Calculated properties

crystal & symmetry & system & functional & remark & result \\
\hline
triclinic Zr$_2$TaSe$_6$ & P$\bar{1}$, No. 2 & As incorporated on the Se sublattice (next to 2 Ta and 1 Zr), site fraction 1/24 & rVV10 & - & density of states within about 0.4 eV of the Fermi level 0.336 states/eV per atom \\
monoclinic SrAg$_6$Zn$_6$ & C2/m, No. 12 & neutral Zn-site vacancy (site 1 of 3), 26-atom supercell & HISS & - & density of states within about 0.4 eV of the Fermi level 0.287 states/eV per atom \\
tetragonal Sc$_4$PtIn$_3$ & P4/mmm, No. 123 & neutral In on the Pt site, 32-atom supercell & r²SCAN & - & density of states within about 0.4 eV of the Fermi level 0.765 states/eV per atom \\
hexagonal MgB$_2$ & - & - & AM05 & - & density of states within about 0.4 eV of the Fermi level 0.230 states/eV per atom \\
monoclinic Hf$_2$TaSe$_3$Te$_3$ & Cm, No. 8 & neutral Ta on the Hf site (next to 2 Se and 4 Te), 27-atom supercell & r²SCAN & - & density of states within about 0.4 eV of the Fermi level 0.372 states/eV per atom \\
tetragonal YCo$_2$Si$_2$ & I4/mmm, No. 139 & Ge incorporated on the Si sublattice, 25% Ge doping & LDA & - & density of states within about 0.4 eV of the Fermi level 0.632 states/eV per atom \\
monoclinic ordered In$_{0.4}$Ga$_{0.2}$Al$_{0.4}$As & C2/m, No. 12 & - & PBEsol & - & density of states within about 0.4 eV of the Fermi level 0.458 states/eV per atom \\
MnAl6 & Cmcm & Au substituting for Mn, 1 in 4 & AM05 & - & density of states within about 0.4 eV of the Fermi level 0.344 states/eV per atom \\
BrI5IrLi2 & Cm, no. 8 & - & PBEsol+SOC & - & density of states within about 0.4 eV of the Fermi level 0.522 states/eV per atom \\
BiRu3O6 & R3 & - & PBEsol & - & density of states within about 0.4 eV of the Fermi level 0.645 states/eV per atom \\
Ir2AuZn3 & P4/mmm & - & MN15-L & - & density of states within about 0.4 eV of the Fermi level 0.268 states/eV per atom \\
rhombohedral Ti$_4$CrC$_2$N$_3$ & R3m, No. 160 & - & PBEsol & - & density of states within about 0.4 eV of the Fermi level 0.322 states/eV per atom; spin polarisation near the Fermi level 1.57 %; largest spin moment on one atom 1.978 μB \\
trigonal Ti$_5$NbAl$_2$C$_4$ & P3m1, No. 156 & neutral Nb-site vacancy, 48-atom supercell & HSEsol & - & density of states within about 0.4 eV of the Fermi level 0.255 states/eV per atom \\
tetragonal V$_5$Ga$_3$ & I$\bar{4}$m2, No. 119 & neutral H in an interstitial position, 32-atom supercell & r2SCAN+D3(BJ) & - & density of states within about 0.4 eV of the Fermi level 0.628 states/eV per atom \\
tetragonal NbRu$_2$Fe & P4/mmm, No. 123 & neutral Nb-site vacancy, 32-atom supercell & LDA & - & density of states within about 0.4 eV of the Fermi level 0.995 states/eV per atom; spin polarisation near the Fermi level -11.03 %; net spin moment of the cell 30.82 μB; largest spin moment on one atom 2.957 μB \\
monoclinic MgMn$_2$Pd$_5$ & C2/m, No. 12 & Zn incorporated on the Pd sublattice (next to 2 Mg, 4 Mn and 6 Pd), site fraction 1/20 & HSE06 & - & density of states within about 0.4 eV of the Fermi level 0.261 states/eV per atom; net spin moment of the cell 0.086 μB; largest spin moment on one atom 4.434 μB \\
tetragonal Co$_2$AuS$_4$ & I4$_1$/amd, No. 141 & Mn incorporated on the Au sublattice, site fraction 1/4 & PBEsol & doubtful: it relaxed to a cell whose proportions differ from the given one's by over 8% & density of states within about 0.4 eV of the Fermi level 0.416 states/eV per atom; spin polarisation near the Fermi level 10.62 %; net spin moment of the cell 3.37 μB; largest spin moment on one atom 3.155 μB \\
hexagonal LaPt$_4$Pd & P$\bar{6}$m2, No. 187 & In incorporated on the Pd sublattice, site fraction 1/6 & HSE06 & - & density of states within about 0.4 eV of the Fermi level 0.512 states/eV per atom \\
CaMg2Co9 & C2/m & Zn substituting for Mg, 1 in 6 & r²SCAN & - & density of states within about 0.4 eV of the Fermi level 0.795 states/eV per atom; spin polarisation near the Fermi level -64.64 %; net spin moment of the cell 44.69 μB; largest spin moment on one atom 1.929 μB \\
orthorhombic Sc$_2$CuSi$_3$ & Fmmm, No. 69 & Zn incorporated on the Cu sublattice, site fraction 1/6 & r²SCAN & - & density of states within about 0.4 eV of the Fermi level 0.309 states/eV per atom \\
rhombohedral CoNiCu$_2$ & R3m, No. 160 & neutral Cu on the Ni site, 36-atom supercell & SOGGA & - & density of states within about 0.4 eV of the Fermi level 0.870 states/eV per atom; spin polarisation near the Fermi level -56.85 %; net spin moment of the cell 18.67 μB; largest spin moment on one atom 1.617 μB \\
hexagonal CaPd$_2$Ga$_3$ & P6/mmm, No. 191 & Zn incorporated on the Ga sublattice, site fraction 1/18 & HSE06 & - & density of states within about 0.4 eV of the Fermi level 0.350 states/eV per atom \\
tetragonal KLaFe$_2$O$_6$ & P4/mmm, No. 123 & Mn incorporated on the Fe sublattice, site fraction 1/8 & r²SCAN & - & density of states within about 0.4 eV of the Fermi level 0.131 states/eV per atom; spin polarisation near the Fermi level 36.93 %; net spin moment of the cell 30.92 μB; largest spin moment on one atom 3.517 μB \\
Hf4ZrC5 & I4/mmm & neutral H interstitial, 50-atom cell & r²SCAN & - & density of states within about 0.4 eV of the Fermi level 0.115 states/eV per atom \\
tetragonal La$_2$Ni$_3$GaGe$_4$ & P$\bar{4}$m2, No. 115 & neutral Ge self-interstitial, 30-atom supercell & HSE06 & - & density of states within about 0.4 eV of the Fermi level 0.286 states/eV per atom \\
trigonal Sn$_2$Pt$_3$S$_2$Se$_8$ & P3m1, No. 156 & neutral Sn on the Se site (site 1 of 8), 45-atom supercell & LDA & - & density of states within about 0.4 eV of the Fermi level 0.234 states/eV per atom \\
tetragonal TiAl$_2$ & I4/mmm, No. 139 & - & LDA & - & density of states within about 0.4 eV of the Fermi level 0.657 states/eV per atom \\
Ta3Nb2CrC6 & P3m1 & neutral Ta-on-Nb antisite (site 2 of 2), 48-atom cell & HSE06 & - & density of states within about 0.4 eV of the Fermi level 0.246 states/eV per atom; spin polarisation near the Fermi level -10.33 %; net spin moment of the cell 9.407 μB; largest spin moment on one atom 2.492 μB \\
L12 TiPt$_3$ & - & Mg incorporated on the Ti sublattice, site fraction 1/8 & PBEsol & doubtful & density of states within about 0.4 eV of the Fermi level 0.439 states/eV per atom \\
tetragonal TaPt$_9$Ga$_2$ & P4/mmm, No. 123 & Si incorporated on the Ga sublattice, site fraction 1/8 & r²SCAN & - & density of states within about 0.4 eV of the Fermi level 0.382 states/eV per atom \\
hexagonal Mg$_{14}$NbBi & P$\bar{6}$m2, No. 187 & - & HSE06 & - & density of states within about 0.4 eV of the Fermi level 0.416 states/eV per atom \\
Zr4Ru7Ge6 & Im-3m & neutral Zr vacancy, 34-atom cell & HSEsol & - & density of states within about 0.4 eV of the Fermi level 0.442 states/eV per atom \\